Simulation summary

Task: estimate the PET-OMat-S (machine-learned potential) result for TaNbW2Co6Ni6 in Imm2.
Answer: shear sound speed (polycrystalline) 3.061 km s⁻¹ and Debye characteristic temperature from elastic data 445.8 K

Q: What does HSE06 give for a (10-10)-oriented IrNi surface in R-3m (film thickness 3.8 Å)?
A: The workfunction is 4.60 eV.

Q: What does GW (G0W0@HSE06) give for a B dopant on a Ga site (site 5 of 5) in ordered Ga0.875Al0.125P0.75As0.25 in Cmm2 (doped with 7.14% boron)?
A: The calculated largest gap near E_F is 1.851 eV and the calculated energy gap between occupied and unoccupied states is 1.851 eV.

Task: estimate the MN12-SX result for Ba2PbSrO4 in Cmmm.
Answer: m_h* (harmonic average over directions) 0.873 m₀

Task: estimate the HSE06 result for a (1 1 0)-oriented MnFe3PtNi3 surface in P4mm (film thickness 9.2 Å) (remark: doubtful: it includes the strain energy of another functional's geometry).
Answer: surface energy per unit area 1.89 J m-2

Q: What does r2SCAN give for the neutral Ni vacancy (site 4 of 4) in NiTeO2 in P1 (supercell size: 32 atoms, reference: pure elements) (remark: doubtful: it includes the strain energy of another functional's geometry)?
A: The formation energy E_f is 0.98 eV.

Task: estimate the PBEsol result for a Rh dopant on a Co site (site 2 of 4) in ScHf2NbCo8 in R3m (1 out of 24).
Answer: D(E) averaged from about 0.4 eV below to about 0.4 eV above E_F 1.278 states/eV per atom

Task: estimate the r2SCAN result for a neutral Pt-on-Fe antisite (next to 4 Fe and 8 Pd) in Fe3PtPd2 in Pmmm (36-atom cell, from the pure elements).
Answer: formation energy E_f -0.24 eV

Task: estimate the PET-MAD-S 1.6 (machine-learned potential) result for a neutral W vacancy in W2MoCrN4 in P-6m2 (32-atom cell, from the pure elements).
Answer: formation energy E_f -0.96 eV

Task: estimate the HSE06 result for La3Pd6Zn2Al in P-3m1.
Answer: calculated E_gap 0.00 eV

Task: estimate the r2SCAN result for Sc4C2SbTe in P-6m2.
Answer: formation energy per atom -0.98 eV/atom

Task: estimate the r2SCAN result for AgGaSeSO8 in Cm.
Answer: mean nearest-neighbour (NN) distance of sulfur for a coordination number of 4 1.479 Å